Within PBE, Sn₈Cu₃Au₅ (space group C2/m, monoclinic) (ε_biax = +1.5% in the (001) plane, all other strains zero) is found to have an electronic density of states near the Fermi level (within about 0.4 eV) of 0.380 states/eV per atom, an energy relative to the unstrained structure of 5.011 meV atom⁻¹ and a direction-averaged in-plane stress σip (positive for tension) of 2.271 GPa.
Within rev-vdW-DF2, Ge₂SbGaTe₅ (space group P3m1, trigonal) (+1.5% (0001) biaxial strain) (remark: doubtful) is found to have an electronic density of states near the Fermi level (within about 0.2 eV) of 0.258 states/eV per atom.
Co₈Sr₃C₆ (space group Fmmm, orthorhombic) was studied in PBE, where its cell length a equals 5.074 angstrom, its unit cell dimension b equals 9.516 angstrom and its c-axis lattice parameter equals 15.80 angstrom.
Within PBEsol+D3(BJ), Lu2ZnS4 (space group Fd-3m) is found to have an atomic volume of 21.4 Å³ per atom.
Sn₂PbZnO₆ (space group Cm, monoclinic) was studied in PBE, where its calculated density equals 5.952 g/cm^3, its avg. NN distance rNN equals 2.056 angstrom, its cell length a equals 14.12 angstrom, its unit cell dimension b equals 3.288 angstrom, its c-axis lattice parameter equals 8.272 angstrom and its angle β between the conventional lattice vectors a and c equals 118.3 deg.
beta-tridymite SiO2 (space group P63/mmc) was studied in r²SCAN, where its calculated energy band gap equals 6.05 eV. When SiO2 (amorphous, fused silica) is measured, the band gap is 9.0 eV (298 K).
Within r²SCAN, MoHfN₂ (space group P-6m2, hexagonal) (ε_biax = +2% in the (0001) plane, all other strains zero) (remark: without LO-TO splitting) is found to have a top zone-centre optical mode of 465 1/cm.
Within PBE, InAu (space group Pm-3m, cubic) is found to have an atomic volume of 21.4 Å³ per atom.